Simulation summary

According to r2SCAN+SOC, Br substituting for Se (site 2 of 4) in Ta7Se12 (C2/m, #12) (1 in 24) has a density of states N(E) averaged over approximately E_F ± 0.4 eV of 0.427 states/eV per atom.
At the r2SCAN meta-GGA level, rutile-type CaCl2 shows a formation energy per atom of -2.74 eV per atom. As measured, CaCl2 (Pnnm) has a formation enthalpy of -795 kJ/mol (298.15 K).
According to HSE06 hybrid DFT, the (11-20) surface plane of Ga2AlBAs4 (R3m, #160) (7.7 Å film) has a calculated E_gap of 1.52 eV.
According to mBEEF, a neutral missing Al atom (2-fold site) in SrAg2Al5 (Immm, #71) (32-atom cell, from the pure elements) (remark: doubtful: it includes the strain energy of another functional's geometry) has a formation energy E_f of 0.67 eV.
According to SOGGA11, FeNi6Al (P4/mmm) has a density of states N(E) averaged over approximately E_F ± 0.4 eV of 0.913 states/eV per atom, a DOS spin polarization near E_F of -24.90 % and a highest spin moment of any atom of 2.675 μB.
According to r2SCAN meta-GGA, neutral La on the Co site in CaLaCo4P4 (P4/mmm, #123) (40-atom cell) has a density of states N(E) averaged over approximately E_F ± 0.4 eV of 0.503 states/eV per atom, a DOS spin polarization near E_F of 9.09 %, a total spin magnetic moment of the cell of 9.69 μB and a highest spin moment of any atom of 1.051 μB.
According to HSE06 hybrid DFT, Ag8Sn (I4/mmm, #139) (remark: doubtful) has a density of states N(E) averaged over approximately E_F ± 0.4 eV of 0.221 states/eV per atom.
According to r2SCAN meta-GGA, Sr substituting for Cd in stannite Cu2CdGeTe4 (1 in 4) has a calculated max. energy gap near E_F of 0.201 eV and a calculated occupied-unoccupied gap of 0.201 eV.